First-principles data

Crystal; System; Functional; Shortest bond from adsorbate N to surface Ga [Å]; Shortest hydrogen bond (N-H···N, from the adsorbate's H to the acceptor) [Å]; Largest change in C-N bond length on adsorption [Å]; Largest change in N-H bond length on adsorption [Å]; Largest change in C-C bond length on adsorption [Å]
aniline adsorbed on bare GaN(10-10); molecularly adsorbed at 1.01 per nm²; r²SCAN+rVV10; 2.10; 2.03; 0.042; 0.033; 0.013